First-principles data

| Compound | Symmetry | Case | Functional | Remark | Result |
|---|---|---|---|---|---|
| tetragonal CrPd₁₄Te | P4/mmm | neutral Cr-on-Pd antisite (Cr_Pd) (site 2 of 5), 32-atom cell | PBEsol | - | mean outward shift of the defect site's first shell of neighbours -0.031 Å; largest shift of a host atom 0.041 Å |
| L12 Ni₃Ge | Pm3̄m | Re replacing Ni (Re_Ni), 1 in 24 | r²SCAN | - | lattice constant a 3.553 Å; mean distance from the doped site to its 12 nearest neighbours 2.555 Å; change in volume per atom 1.783 % |
| monoclinic Cd₂Zn₃S₂Se₃ | Cm | neutral S-on-Se antisite (S_Se) (next to 4 Zn), 30-atom cell, from the pure elements | r2SCAN+D3(BJ)-ATM | - | formation energy -0.29 eV |
| Pd2AuSn4 | R-3m | (10-11) surface, 11.2 Å film | PBEsol+DMFT | - | largest lasting moment of a d shell in the paramagnet 0.004 μB; largest instantaneous moment of a d shell 0.712 μB; mass enhancement of the quasiparticles 1.004 |
| ScV2Ga4 | I4/mmm | (101) surface, 4.0 Å film | r2SCAN+D3(BJ)-ATM | doubtful: it includes the strain energy of another functional's geometry | surface energy 1.77 J/m2 |
| monoclinic MgSn₃O₄ | C2/m | - | HSEsol | doubtful | hole mass (harmonic mean over directions) 0.737 m_e |
| pašavaite (Pd₃Pb₂Te₂) | - | neutral B at an interstitial site (Bᵢ), 28-atom cell | vdW-DF2 | - | density of states within about 0.4 eV of the Fermi level 0.337 states/eV per atom |
| L12 TiAl3 | Pm-3m | - | OFR2 | - | density of states within about 0.4 eV of the Fermi level 0.557 states/eV per atom |